Computed values

Task: estimate the r2SCAN, of the electrons alone, at long wavelengths result for defect chalcopyrite ZnGa2Te4 (I-4).
Answer: n_max − n_min 0.026 and refractive index 3.014

Q: What does r2SCAN+D3 give for Ar₃Hg (P6₃/mmc, no. 194)?
A: The volume is 52.0 A^3/atom.

Q: What does r²SCAN give for ordered LiI₀.₅Br₀.₅ (P4mm, no. 99)?
A: The optical permittivity ε_opt is 3.07.

Task: estimate the r²SCAN result for Sr₂Pt₂Al (Immm, no. 71).
Answer: calculated band gap 0.00 eV

Q: What does r²SCAN give for WCo₂P₃ (P6̄m2, no. 187)?
A: The magnetization M is 0.00 μ_B/atom.

Task: estimate the GGA-PBEsol result for Ti₃ZnN (Pm3̄m, no. 221).
Answer: mass density 5.54 g/cm³ and total density of states (TDOS) at EF 0.69 per eV per atom

Task: estimate the phonons alone in r2SCAN, at 300 K result for CsCl-type LuCd.
Answer: electron mean free path λ at 300 K (r2SCAN) 8.0 nm

Task: estimate the r²SCAN result for NbZnGa2 (P4/mmm).
Answer: volume 15.3 A^3/atom